Ni6InSn (space group P-6m2), Pd substituting for Ni (site 2 of 2), 1 in 18 / LDA / density of states within about 0.4 eV of the Fermi level 1.094 states/eV per atom
C54 TiSi$_{2}$, point defect Pt$_{Ti}$, 1 of 12 replaced / GAM / density of states within about 0.4 eV of the Fermi level 0.340 states/eV per atom
Hf$_{3}$ZrTi$_{4}$Al$_{6}$ (space group Imm2, No. 44) / GGA-PBEsol / density of states within about 0.4 eV of the Fermi level 0.622 states/eV per atom / energy of mixing from Hf2Ti2Al3 and Zr2Ti2Al3 in the P6/mmm structure 0.213 meV/atom
Rh$_{2}$Ni$_{2}$AsP (space group P4mm, No. 99), point defect Pt$_{Rh}$ (next to 1 P), 1 of 8 replaced / SCAN / density of states within about 0.4 eV of the Fermi level 0.269 states/eV per atom